Simulation summary

When BaZnIn3 in I-4m2, #119 is calculated with DFT (LDA) (remark: doubtful: it includes the strain energy of another functional's geometry), the E_f is -0.37 eV per atom.